The reaction Si-H* + GeBr4 → Si-GeBr3* + HBr (ligand exchange on a hydrogen-ended surface) on H/Si(100)-(2×1) with one H at each end of every dimer (simulation box cross-sectional area: 1.18 nm2) was studied in r2SCAN+rVV10, where its newly formed Ge–Si bond distance in the final state equals 2.39 Å.
A F-for-O substitution neighboring a Ge vacancy (F(O)–V(Ge)) in quartz-type germanium(IV) oxide (in the q = -1 charge state) was studied in r²SCAN (remark: such values missed their lab check), where its initial-state O 1s core-level shift ΔE_B with respect to the perfect crystal for the atom at 4.6 Å from the defect centre equals -1.42 eV, its initial-state O 1s core-level shift ΔE_B with respect to the perfect crystal for the atom at 4.7 Å from the defect centre equals -1.01 eV, its initial-state O 1s core-level shift ΔE_B with respect to the perfect crystal for the atom at 4.8 Å from the defect centre equals -0.33 eV and its initial-state O 1s core-level shift ΔE_B with respect to the perfect crystal for the atom at 6.1 Å from the defect centre equals -1.25 eV.
An O atom (bonded to 3 Ga; 3.73 Å from the defect) at interstitial H (charge +1; as a hydroxyl; nearest metals Ga at 2.5 Å, Zn at 2.5 Å, Zn at 2.8 Å, Ga at 3.0 Å and Zn at 3.3 Å) in amorphous Ga-Zn-O with Ga:Zn = 1:2 was studied in r²SCAN (remark: not checked against measurements; a learned potential made the glass; includes a lasting rearrangement of the glass; without the cell's charged background, about 0.2 eV higher per unit of positive charge; with the core hole its sign may differ), where its O 1s binding energy shift in the initial-state approximation, relative to the O mean in the pristine film equals 0.70 eV and its O 1s BE shift (initial state only, same atom, defective minus pristine) equals -0.10 eV.
Within harmonic transition-state theory on optB88-vdW//rev-vdW-DF2, decomposition of SiCl4* to SiCl3* + Cl* on Co/Si-terminated CoSi(100) preloaded with 1.9 (EtCp)/nm² (slab area 1.56 × 10⁻¹⁴ cm² per cell) (remark: the same calculation in rev-vdW-DF2 missed its lab check on clean surfaces' barriers; any barrier to entering the layer is left out; DFT didn't follow the whole path; may be too fast, as any rise to the separated fragments isn't counted) is found to have a base-10 logarithm of the reaction probability per incident gas molecule at 300 °C, if not blocked by the layer of -1.2.
A Mo-for-Sn substitution (Mo(Sn)) in rutile tin(IV) oxide (space group P4_2/mnm) (charge 0, spin 1, about C2h symmetry, nucleus: Sn with 6 O at 2.06 to 2.09 Å, 3.72 Å from the atom with the most spin, mean of 4 alike) was studied in r2SCAN on HSE06 geometries, where its Voronoi atomic spin population ρ equals 0.006 electrons.
An O atom (bonded to 3 Si at 1.75 to 1.86 Å; 4.3 Å from the defect's centre; 0.1 Å into the amorphous SiO2 from the Si/SiO2 interface at the channel's lower face) at an O vacancy (charge +2; 1.7 Å into the amorphous SiO2 from the SiO2/Hf0.5Zr0.5O2 interface nearest the channel's lower face) in a stack of Hf0.5Zr0.5O2/SiO2 on Si(001) was studied in r2SCAN ΔSCF on HSE06 geometries (remark: atoms' shifts narrowly missed their lab check; one small model of the interface), where its O 1s core-level shift (CLS) referenced to the same atom in the defect-free cell equals 2.14 eV.
A surface Rh atom (bonded to 9 Rh, and to Cl and Ta of the adsorbate; 0.1 Å above the adsorbate-free surface's top heavy atom; one of 2 alike) beside the adsorbed product of the step TaCl5 → TaCl4* + Cl* on pristine rhodium (111) substrate (θ = 1.01 nm⁻²) was studied in PBEsol ΔSCF on r2SCAN+rVV10 geometries (remark: its lab check passed, but had no case like this; the product may have lower forms), where its binding energy of the Rh 3d5/2 photoemission line (zero at the Fermi level, calibrated using one measured line) equals 306.95 eV and its Rh 3d5/2 chemical shift referenced to the substrate's own Rh 3d5/2 line equals -0.27 eV.
Within HSE06, a vacant O site with 2 N occupying 2 adjacent O sites, near the amorphous HfO2/amorphous SiO2 interface (distance from interface 1 into the amorphous HfO2: 0.3 Å) (remark: one site in one model; a metastable level; involves a charge at which two N have bonded as N2 or its anion; the defect moves or rebonds away from this site; a nearby site is lower; a lower state of another sort isn't counted; includes a wider rearrangement of the stack; an unsure charge correction; this method missed its lab check) is found to have a Fermi level above the amorphous HfO2 VBM at which charge states +4 and +3 have equal formation energy of 4.76 eV.
aniline adsorbed on Ge(110), with one H on each top Ge atom (adsorbed as the whole molecule, 0.74 per square nanometre) was studied in r2SCAN+rVV10, where its minimum non-bonding separation of adsorbate C from surface H equals 2.65 Å.
Within HSE06, a Mo-for-Al substitution (Mo(Al)) in wurtzite aluminium nitride (charge 0, spin 1/2, about Cs symmetry, nucleus: Al with 4 N at 1.87 to 1.91 Å, 3.3 Å from the atom with the most spin, mean of 2 alike) (remark: the ground state is unsure; the isotropic part lacks core polarization) is found to have an isotropic component of the aluminum-27 hyperfine interaction of 6.65 MHz and a ²⁷Al dipolar hyperfine coupling b (A_∥ = a_iso + 2b) of 0.90 MHz.
In_Ga at the Ga core of the Lomer edge dislocation in gallium monophosphide (space group F-43m) (Burgers vector 1/2⟨110⟩, line along ⟨110⟩, glide plane (001), core structure: 5/7 ring, one defect per 15.4 Å of line) was studied in r²SCAN (remark: this method missed its lab check in Si; the crystal between the cell's cores is strongly sheared), where its binding energy to the dislocation in charge state 0 (positive = attractive) equals 0.53 eV.
Within HSE06-D3(BJ) on r2SCAN+rVV10 geometries, a ZrSSe (S-Zr-Se from the bottom) on PtSe2 bilayer midway between AbC AcB and AbC BaC stacking (stacking sequence read from the bottom up, capital letters denote anions, lattice-matched by strain) (remark: not checked against measurements) is found to have an electrostatic potential of the top vacuum region relative to the bottom one of -9.4 mV.
Within r²SCAN, an Si atom dissolved interstitially in amorphous W50Si20N30 (inserted into the largest voids, then relaxed, average over sites) (remark: not checked against measurements; a learned potential made the glass; the glass settled further at some sites) is found to have an E_sol vs. bulk Si of 0.66 eV.
The etch step *NiCl + *Cl → NiCl2(g) (the Ni is an adatom, and takes Cl from the terrace) on Ni(111) with a terrace Cl coverage of 1.2 nm⁻² (periodic surface cell, 0.83 nm² in area) was studied in RPBE//r2SCAN+rVV10 (remark: not checked against measurements; a higher saddle may lie on the way), where its barrier height equals 0.16 eV and its E_TS − E_products(ads) equals 0.37 eV.
Within DD-PBE0 on HSE06 geometries, an As-for-Si substitution neighboring a Hf-for-Si substitution (As(Si)–Hf(Si)) in alpha-quartz silicon(IV) oxide (space group P3_221) (q = 0, S = 1/2, approximately C1 symmetry) (remark: this charge is never the stable one) is found to have a total spin population on the As atoms of 0.45 electrons, a total spin population on the Hf atoms of 0.00 electrons, a total spin population on the O atoms of 0.54 electrons and a total spin population on the Si atoms of 0.02 electrons.
Within DD-PBE0 on HSE06 geometries, a Ca-for-Al substitution neighboring interstitial Cu (Ca(Al)–Cu(i)) in α-aluminum(III) oxide (charge -1, spin 1/2, about C3 symmetry, nucleus: O with 4 Al at 1.80 to 2.00 Å, 4.42 Å from the atom with the most spin, mean of 3 alike) (remark: this charge is never the stable one; the sign means little, as η is near 1) is found to have a nuclear quadrupole coupling constant of ¹⁷O of -2.20 MHz.
Interstitial O in Ga3AlP4 (space group P-43m) (an ordered alloy) was studied in r2SCAN with HSE06 band edges (remark: a charge may not be stable; a lower state may be missing), where its (0/-2) thermodynamic transition level above the valence band edge equals 2.09 eV and its (0/-2) thermodynamic transition level below the conduction band edge equals 0.20 eV.
H at the Σ7 (321) symmetric tilt boundary with a [-111] tilt axis in bcc tungsten (interstitial solute, N/A = 2.66 nm⁻²) was studied in PBEsol + Landauer transport (remark: the same calculation in r2SCAN missed its lab check on pure metals' clean boundaries; may not be converged), where its ΔRA relative to the clean boundary equals -0.020 fΩ m², its areal resistance equals 1.09 fΩ m², its mean probability of electron backscattering at the interface equals 49.8 % and its Landauer–Büttiker conductance per unit area equals 0.4585 ×10¹⁵ S/m².
Within r2SCAN ΔSCF on r2SCAN+rVV10 geometries, a C atom (in C2H3O2; bonded to 2 O and C) of reacted acetic acid (split into C2H3O2 (on La) and H (on O)) on hydroxyl-terminated hexagonal La2O3(0001) with a surface OH density of 10.0 nm⁻² (θ = 0.83 nm⁻²) (remark: its lab check passed, but had no case like this; one of several forms of this termination; the surface is metastable, as it has a lower form; other products may be lower; a little less sure, as it converged slowly) is found to have a binding energy E_b of the carbon 1s level with respect to the vacuum level of the surface without adsorbates (calibrated to one measured line) of 292.39 eV.
Within harmonic transition-state theory on rev-vdW-DF2, the reaction Zr(CH3O)(MeCp)2(CH3)* + H* → Zr(CH3O)(MeCp)(CH3)* + MeCpH* on Al-terminated D023-ZrAl3(110) (MeCpH: 1-methylcyclopentadiene) (remark: this method missed its lab check on barriers; the path may rise further; only an estimate, as no saddle converged) is found to have a 200 °C forward rate constant per site at unit coverages, log10(k/s⁻¹) of -2.7, a 300 °C forward rate constant per site at unit coverages, log10(k/s⁻¹) of 0.1, a 400 °C forward rate constant per site at unit coverages, log10(k/s⁻¹) of 2.1 and a log10 of the reverse rate constant in s⁻¹ at 300 °C, per site at unit coverages of -2.7.
Mo on W's site next to interstitial H in 2H-WSe2 (space group P63/mmc) (2H polytype, at the measured lattice, charge +1) was studied in r²SCAN, where its Bader partial charge q on one tungsten atom lying 0.9 Å from the defect center equals 1.17 e, its average partial charge from Bader analysis of 4 selenium atoms 2.3 Å away from the defect center equals -0.50 e, its average partial charge from Bader analysis of 4 selenium atoms 3.3 Å away from the defect center equals -0.50 e, its Bader partial charge q on one tungsten atom lying 3.4 Å from the defect center equals 1.16 e, its Bader partial charge q on one tungsten atom lying 4.1 Å from the defect center equals 1.16 e and its average partial charge from Bader analysis of 4 selenium atoms 4.7 Å away from the defect center equals -0.51 e.
Within RPBE//r2SCAN+rVV10, the reaction HCl(g) → HCl(surface, split or whole) on initially bare ZrO2(-111) (monoclinic phase) + 5.3 HCl/nm² adsorbed (periodic surface cell, 1.33 nm² in area) (remark: not checked against measurements; a rebuilt layer, which a real surface needn't reach) is found to have a mean energy change of the reaction on going from 3.0 nm⁻² to this coverage of -0.59 eV.
a bilayer of GaSe-type Ga2SSe (Se-Ga-Ga-S from the bottom) on GaSe sliding from AbbA BccB to AbbA CaaC stacking (stacking sequence read from the bottom up, capital letters denote anions, lattice-matched by strain) was studied in LDA (remark: not checked against measurements), where its peak interlayer shear stress (out of AbbA CaaC stacking) equals 286 MPa.
Within r²SCAN, a Hf-for-Al substitution (Hf(Al)) in InAlP2 (space group P-4m2) is found to have a nearest-neighbor Hf-P distance (charge state 0) of 2.51 Å and an off-centre displacement of the Hf atom at charge 0 of 0.02 Å.
Co(CH2CCH2)(CO)* → Co(CO)* + CH2CCH2* on Co(0001) was studied in RPBE//rev-vdW-DF2 (remark: this method puts whole depositions too far uphill; a ligand is bound by another atom than usual; the program warned about an electronic state), where its reaction energy at infinite separation of the adsorbed species equals 0.51 eV.
An O atom (bonded to 3 In; 2.34 Å from the defect) at interstitial H (charge -1; as H on metal; nearest metals Ga at 1.7 Å, In at 2.1 Å, In at 2.1 Å, In at 2.9 Å and Ga at 3.2 Å) in amorphous In-Ga-Zn-O (In:Ga:Zn = 3:2:1) was studied in LAK on r2SCAN geometries (remark: such values missed their lab check; a learned potential made the glass; usually not the lowest form at this charge), where its ¹⁷O NMR quadrupolar coupling parameter C_Q equals 4.32 MHz.
Within HISS, C on Si's site with added H near the interface of nitrided SiO2 on 4H-SiC(11-20) (site 6.8 Å into 4H-SiC from slab interface 1) (remark: one site in one model; shallow levels aren't counted; the passivant doesn't stay bonded at the defect) is found to have an equilibrium charge state for E_F = E_VBM of 4H-SiC of 1 e and an equilibrium defect charge with E_F aligned to the bottom of the conduction band of 4H-SiC of -1 e.
Within r²SCAN, an O atom (bonded to 3 Ga; 3.95 Å from the defect) (the lower in shift of 2 such) at interstitial H (charge +1; as a hydroxyl; nearest metals Ga at 2.4 Å, Ga at 2.5 Å, Ga at 2.7 Å, Ga at 3.0 Å and Ga at 3.5 Å) in amorphous Ga2O3 (remark: not checked against measurements; a learned potential made the glass; includes a lasting rearrangement of the glass; without the cell's charged background, about 0.2 eV higher per unit of positive charge; with the core hole its sign may differ) is found to have an O 1s binding energy shift in the initial-state approximation, relative to the O mean in the pristine film of -0.44 eV and an O 1s BE shift (initial state only, same atom, defective minus pristine) of -0.02 eV.
An O atom (bonded to 4 Zn; 3.14 Å from the defect) at an O vacancy (charge 0; the missing O was bonded to 2 Ga and 2 Zn; nearest metals Ga at 1.2 Å, Ga at 1.6 Å, Zn at 2.4 Å, Zn at 2.4 Å and Zn at 3.4 Å) in amorphous Ga-Zn-O with Ga:Zn = 1:1 was studied in r²SCAN (remark: not checked against measurements; a learned potential made the glass; with the core hole its sign may differ), where its O 1s binding energy shift in the initial-state approximation, relative to the O mean in the pristine film equals -0.04 eV and its O 1s BE shift (initial state only, same atom, defective minus pristine) equals 0.12 eV.
Within RPBE on r2SCAN+rVV10 geometries, an orthorhombic (Pca2_1) Hf0.5Zr0.5O2(001) ferroelectric capacitor with N-terminated TiN(111) electrodes at zero bias (8 cation planes thick, ordered alloy, rock-salt TiN strained to fit the film, abrupt single-domain model, polarization counted from cubic fluorite, with 1 O added for each outermost cation at its top interface) (remark: not checked against measurements; an electrode reconstructed) is found to have an energy difference between polarization states (up minus down) of -0.72 J/m^2.
A Si-for-Hf substitution neighboring a Si-for-Hf substitution (Si(Hf)–Si(Hf)) in hafnium zirconate (space group Pc) (polar orthorhombic phase, Hf and Zr in alternate (001) planes, charge -1, spin 1/2, about C1 symmetry, nucleus: O with 2 Zr at 2.09 to 2.31 Å and 2 Hf at 2.18 to 2.27 Å, 3.91 Å from the atom with the most spin) was studied in r2SCAN on HSE06 geometries (remark: this charge is never the stable one; in a test radical the isotropic part was over 25% off the all-electron value), where its a_iso(¹⁷O) equals -6.00 MHz and its anisotropic ¹⁷O hyperfine coupling constant b (A∥ = a + 2b) equals -1.61 MHz.
A C-for-O substitution neighboring a F-for-O substitution (C(O)–F(O)) in ferroelectric orthorhombic hafnium(IV) oxide (charge state +1, 3-fold coordinated O site, C1 symmetry) was studied in RPBE at r2SCAN's lattice (remark: the structure may be metastable in r2SCAN), where its bond length r(C–O) at the defect centre (96-site cell, one-point Brillouin-zone sampling) equals 1.629 Å and its average F–Hf bond length (2 bonds of the defect F, 96-site supercell, single k-point) equals 2.176 Å.